Q: What does PET-OMat-S (machine-learned potential) give for ZrPdAuPb in F-43m (remark: without LO-TO splitting)?
A: The highest-frequency Γ mode without LO–TO splitting is 112 1/cm.

Task: estimate the r2SCAN result for ZnPb₂SnS₄ in C2/m (remark: doubtful: it relaxed to a cell whose proportions differ from the given one's by over 8%).
Answer: calculated E_g^dir 0.856 eV

Q: What does r2SCAN give for Sn3SSeTe in C2 (C2 order with 71% unlike pairs) (remark: doubtful: the gap is so narrow that the bands may be crossed or inverted)?
A: The calculated energy gap is 0.03 eV.

Task: estimate the BLYP result for UWB₄ in Cmmm (+3% biaxial strain in the (001) plane) (remark: doubtful).
Answer: net magnetic moment μ 0.13 μ_B/atom

Task: estimate the rev-vdW-DF2 result for PtTa2S4Se2 in C2/m (at 1.5 GPa).
Answer: calculated energy gap 0.00 eV

Task: estimate the SOGGA result for GeSSe in P2.
Answer: density of electronic states g(E) within roughly 0.2 eV on either side of the Fermi level 0.067 states/eV per atom

Q: What does LDA give for MgTiFe4 in F-43m (remark: without LO-TO splitting)?
A: The highest-frequency Γ mode without LO–TO splitting is 404 1/cm.

Task: estimate the rVV10 result for C₈H₇Cl₄N₂O₂ in P2₁/m (at 4.5 GPa) (remark: without LO-TO splitting).
Answer: highest-frequency Γ mode without LO–TO splitting 3438 1/cm

Task: estimate the TM result for Ni₂AgSn in Ama2 (at 4 GPa).
Answer: density of electronic states g(E) within roughly 0.2 eV on either side of the Fermi level 0.617 states/eV per atom

Q: What does sX-LDA give for ZrW₂AlC₂ in P6₃/mmc (remark: doubtful: the average over energy may be far from the value at the Fermi level itself, and can even change the other way)?
A: The density of electronic states g(E) within roughly 0.4 eV on either side of the Fermi level is 0.382 states/eV per atom.

Task: estimate the r2SCAN result for cobalt pernitride in P2₁/c (on the lattice of IrN2).
Answer: density of electronic states g(E) within roughly 0.4 eV on either side of the Fermi level 0.302 states/eV per atom, spin polarization near E_F -51.69 % and largest local magnetic moment (spin contribution) 1.535 μ_B

Q: What does PBEsol give for Ca₂GeSe₄ in Cmmm?
A: The atomic volume is 27.1 A^3/atom.

Q: What does PBEsol give for Fe₃CoPdMn in P3m1 (at 20 GPa)?
A: The net magnetic moment μ is 1.60 μ_B/atom.

Task: estimate the PET-MAD-S 1.6 (machine-learned potential) result for In₅AsSb₄ in R3m (remark: without LO-TO splitting).
Answer: highest-frequency Γ mode without LO–TO splitting 210 1/cm

Task: estimate the PET-OMAD-S (machine-learned potential) result for Mo₆Al₇ in R3̄m (+1% uniaxial strain along [0001]).
Answer: atomic volume 14.7 A^3/atom

Q: What does HSE06 give for Sc₂MnZrO₆ in R3 (on the lattice of Sc2MnTiO6)?
A: The calculated energy gap is 3.97 eV.

Task: estimate the r2SCANh result for Sc4C3 in I-43d (-0.8% biaxial strain in the (110) plane).
Answer: calculated E_g^dir 1.010 eV

Task: estimate the PET-OMat-S (machine-learned potential) result for AlW₄ in I4/m.
Answer: polycrystalline shear modulus in the Voigt-Reuss-Hill approximation 109.4 GPa, VRH-averaged elastic modulus E 286.4 GPa, c11 377.2 GPa, c12 164.9 GPa, c13 193.8 GPa and c33 392.6 GPa

Task: estimate the rMGGAC result for fcc argon.
Answer: calculated energy gap 10.36 eV
As measured, it has a band gap of 14.2 eV (fcc).

Task: estimate the rev-vdW-DF2 result for NTe in Cmcm (started as Cmcm).
Answer: density of electronic states g(E) within roughly 0.4 eV on either side of the Fermi level 0.240 states/eV per atom

Q: What does PBEsol give for ZnAlPSe in R3m?
A: The c13 is 42.49 GPa, the c33 is 143.1 GPa, the c44 is 32.66 GPa, the isotropic Poisson ratio (VRH) is 0.288, the aggregate compressional wave velocity V_P is 5.639 km s⁻¹ and the speed of sound (shear waves, polycrystal) is 3.077 km s⁻¹.

Q: What does r2SCAN give for Pt₂Ni₃Al₅ in P2/m (+1.2% uniaxial strain along [001])?
A: The atomic volume is 12.8 A^3/atom.

Task: estimate the HSE06 result for germanium diselenide in I4̄2d.
Answer: atomic volume 28.7 A^3/atom

Q: What does HISS give for CuNiO₂ in I4₁22 (+3% biaxial strain in the (100) plane)?
A: The calculated energy gap is 0.00 eV.
Experiment gives CuNiO2 (phase not stated) a band gap of 2.4 eV (sol-gel film on p-Si).